Simulation summary

A neutral vacant copper site in Mg2ScCu [P4mm] (32-atom host supercell) was studied in r²SCAN, where its mean outward shift of the defect site's first shell of neighbours equals -0.020 Å and its largest shift of a host atom equals 0.057 Å.
Within r²SCAN, a neutral vacant chromium site (site 1 of 4) in Ta3Cr8Ga [P3m1] (36-atom host supercell) is found to have a mean outward shift of the defect site's first shell of neighbours of -0.060 Å and a largest shift of a host atom of 0.061 Å.
Within r²SCAN, a neutral vacant hafnium site (6-fold site) in Hf2Ti3Al2C3 [R3m] (40-atom host supercell) is found to have a mean outward shift of the defect site's first shell of neighbours of 0.094 Å and a largest shift of a host atom of 0.097 Å.
Within r²SCAN, a neutral vacant palladium site in CaPdIn5 [P4/mmm] (28-atom host supercell) is found to have a mean outward shift of the defect site's first shell of neighbours of -0.091 Å and a largest shift of a host atom of 0.091 Å.
Neutral antisite palladium on the gold sublattice (next to 4 Au and 8 Pd) in Pd3Au4 [Immm] (35-atom host supercell) was studied in r²SCAN, where its mean outward shift of the defect site's first shell of neighbours equals -0.017 Å and its largest shift of a host atom equals 0.035 Å.
Within r²SCAN, a neutral Au vacancy in SrAuSi [P63/mmc] (24-atom cell) is found to have a mean outward shift of the defect site's first shell of neighbours of 0.181 Å and a largest shift of a host atom of 0.181 Å.
Neutral antisite selenium on the tellurium sublattice (site 1 of 3) in Pb6SSe2Te3 [P3m1] (36-atom host supercell) was studied in r²SCAN, where its mean outward shift of the defect site's first shell of neighbours equals -0.101 Å and its largest shift of a host atom equals 0.155 Å.
A neutral vacant yttrium site (6-fold site) in Y3Se2 [R-3m] (35-atom host supercell) was studied in r²SCAN, where its mean outward shift of the defect site's first shell of neighbours equals -0.029 Å and its largest shift of a host atom equals 0.052 Å.
Within GGA-PBEsol, a neutral Cd vacancy (next to 6 O) in Cd5B3O9F [Cm] (36-atom cell) is found to have a mean outward shift of the defect site's first shell of neighbours of 0.237 Å and a largest shift of a host atom of 0.598 Å.
A neutral Te-on-Se antisite (site 6 of 7) in Pt3ZrTeSe7 [P3m1] (36-atom cell) was studied in r²SCAN+D3(BJ), where its mean outward shift of the defect site's first shell of neighbours equals 0.064 Å and its largest shift of a host atom equals 0.072 Å.
Within r²SCAN, a neutral vacant iron site (site 2 of 4) in Fe7Ni [R-3m] (32-atom host supercell) is found to have a mean outward shift of the defect site's first shell of neighbours of -0.094 Å and a largest shift of a host atom of 0.107 Å.
A neutral N-on-Al antisite (site 2 of 3) in Al6N5P [P31m] (36-atom cell) was studied in HSE, where its mean outward shift of the defect site's first shell of neighbours equals 0.119 Å and its largest shift of a host atom equals 0.242 Å.
Within r²SCAN, a neutral Te vacancy (site 1 of 2) in Rh2Te [P31m] (27-atom cell) is found to have a mean outward shift of the defect site's first shell of neighbours of -0.205 Å and a largest shift of a host atom of 0.513 Å.
Within r²SCAN, a neutral vacant gold site (next to 6 Au and 8 Sc) in Sc4Au3Ge [R-3m] (32-atom host supercell) is found to have a mean outward shift of the defect site's first shell of neighbours of -0.044 Å and a largest shift of a host atom of 0.118 Å.
Within r²SCAN+D3(BJ), a neutral vacant sulfur site (next to 6 Sr) in Sr3Bi2S4Te2 [R-3m] (33-atom host supercell) is found to have a mean outward shift of the defect site's first shell of neighbours of 0.013 Å and a largest shift of a host atom of 0.018 Å.
A neutral vacant scandium site in ScTeS [Cmcm] (36-atom host supercell) was studied in r²SCAN, where its mean outward shift of the defect site's first shell of neighbours equals 0.127 Å and its largest shift of a host atom equals 0.165 Å.
Within r²SCAN, a neutral vacant germanium site (site 4 of 6) in ordered Sn0.4375Ge0.375Si0.1875 [Pm] (32-atom host supercell) is found to have a mean outward shift of the defect site's first shell of neighbours of -0.517 Å and a largest shift of a host atom of 2.332 Å.
A neutral vacant scandium site in Sc3Pd2NiSn3 [P-62m] (27-atom host supercell) was studied in r²SCAN, where its mean outward shift of the defect site's first shell of neighbours equals -0.015 Å and its largest shift of a host atom equals 0.161 Å.
Within r²SCAN, a neutral vacant zinc site (site 1 of 5) in Ca2NiZn7 [P-4m2] (30-atom host supercell) is found to have a mean outward shift of the defect site's first shell of neighbours of -0.581 Å and a largest shift of a host atom of 0.679 Å.
A neutral vacant arsenic site (next to 2 Ga and 2 In) in In2Ga3AlAs6 [P2] (24-atom host supercell) was studied in r²SCAN, where its mean outward shift of the defect site's first shell of neighbours equals -0.088 Å and its largest shift of a host atom equals 0.532 Å.
Within rVV10, neutral antisite manganese on the tellurium sublattice in manganese ditelluride [Cmcm] (24-atom host supercell) is found to have a mean outward shift of the defect site's first shell of neighbours of 0.461 Å and a largest shift of a host atom of 1.381 Å.
Within r²SCAN, neutral antisite nickel on the germanium sublattice in SrNiSn2Ge [I4mm] (25-atom host supercell) is found to have a mean outward shift of the defect site's first shell of neighbours of -0.080 Å and a largest shift of a host atom of 0.080 Å.
A neutral vacant copper site in ZrCuGa [Imm2] (24-atom host supercell) was studied in r²SCAN, where its mean outward shift of the defect site's first shell of neighbours equals 0.005 Å and its largest shift of a host atom equals 0.404 Å.
Within r²SCAN, a neutral Ge vacancy (4-fold site) in Ca2CuZn4Ge3 [P-4m2] (30-atom cell) is found to have a mean outward shift of the defect site's first shell of neighbours of -0.624 Å and a largest shift of a host atom of 2.291 Å.
A neutral vacant palladium site in PdPtGe [P31m] (27-atom host supercell) was studied in r²SCAN, where its mean outward shift of the defect site's first shell of neighbours equals -0.012 Å and its largest shift of a host atom equals 0.127 Å.
A neutral vacant aluminum site in Ti3Nb2Al2C3 [R-3m] (40-atom host supercell) was studied in r²SCAN, where its mean outward shift of the defect site's first shell of neighbours equals -0.001 Å and its largest shift of a host atom equals 0.077 Å.
A neutral Ru vacancy (next to 5 Pt and 7 Ru) in Ru5Pt3 [Cmm2] (32-atom cell) was studied in r²SCAN, where its mean outward shift of the defect site's first shell of neighbours equals -0.011 Å and its largest shift of a host atom equals 0.087 Å.
A neutral S vacancy (next to 6 Pb) in MgPb3S4 [R-3m] (32-atom cell) was studied in r²SCAN, where its mean outward shift of the defect site's first shell of neighbours equals -0.089 Å and its largest shift of a host atom equals 0.095 Å.
Within r²SCAN, a neutral Sc-on-Nb antisite in ScNbCo2Sb2 [Pmn21] (24-atom cell) is found to have a mean outward shift of the defect site's first shell of neighbours of 0.110 Å and a largest shift of a host atom of 0.145 Å.
Neutral antisite iron on the magnesium sublattice in MgFe2 [Fd-3m] (24-atom host supercell) was studied in r²SCAN, where its mean outward shift of the defect site's first shell of neighbours equals -0.044 Å and its largest shift of a host atom equals 0.059 Å.
A neutral Te vacancy (site 1 of 4) in Ga8Te4Se3S [P1] (32-atom cell) was studied in rVV10, where its mean outward shift of the defect site's first shell of neighbours equals -0.187 Å and its largest shift of a host atom equals 0.579 Å.
Within r²SCAN, a neutral vacant rubidium site in Rb2AsOF5 [I4mm] (36-atom host supercell) is found to have a mean outward shift of the defect site's first shell of neighbours of 0.110 Å and a largest shift of a host atom of 0.213 Å.